With r2SCAN, we obtain for GaVO4 [I-4] a formation enthalpy of -2.29 eV per atom.
Calculations on NiFeN [P4/mmm] with PBE yield a formation enthalpy of 0.02 eV per atom.
Calculations on CsCrTe2 [I-4m2] with r2SCAN yield a formation enthalpy of -0.66 eV per atom.
Calculations on TlLuO2 [P6_3/mmc] with r2SCANh yield a formation enthalpy of -2.56 eV per atom.
Calculations on RbHoSe2 [R-3m] with r2SCAN+rVV10 yield a formation enthalpy of -2.03 eV per atom.
With PBE, we obtain for ThTi2O6 [C2/m] a formation enthalpy of -3.33 eV per atom. Experiment gives ThTi2O6 (C2/m) a formation enthalpy of -3095 kJ/mol (monoclinic (thorutite), 298 K).
Calculations on YHf2SbO8 [P1] with r2SCAN yield a formation enthalpy of -3.18 eV per atom.
Calculations on KLiV2O6 [I-4] with r2SCAN yield a formation enthalpy of -2.51 eV per atom.
Calculations on TaRe2B6 [R-3m] with r2SCAN yield a formation enthalpy of -0.51 eV per atom.
Calculations on ScRh2P [Pnma] with PBE yield a formation enthalpy of -1.06 eV per atom.
Calculations on ZrFe4P2 [P4_2/mnm] with r2SCAN yield a formation enthalpy of -0.62 eV per atom.
Calculations on PtRh2O4 [C2/m] with r2SCAN yield a formation enthalpy of -0.71 eV per atom.